Computed values

FeSi-type RuSi (space group P213) / DFT-r2SCAN / volume 13.0 Å³/atom
NaLaTi2S6 (space group Amm2) / rSCAN / calculated smallest direct gap 0.807 eV